Calculated properties

We ran r²SCAN on orthorhombic MoCoNi$_2$Si$_5$ (100) in Imm2 (d$_{slab}$ = 5.7 Å) and found that its surface energy is 1.78 J/m².